Calculated properties

According to HSE06, the N_O defect in amorphous InGaZnO4 (fourfold-coordinated O site, originally 1.90 Å from Ga, 2.13 Å from Zn, 2.18 and 2.25 Å from two In, Fermi level at the bottom of the conduction band, ½N2 and ½O2 as references) (remark: a learned potential made the glass; not checked against measurements, and a related check on crystals missed; a single hole may be bound too weakly; one site in one model) has an E_f (q = 0) of 4.82 eV.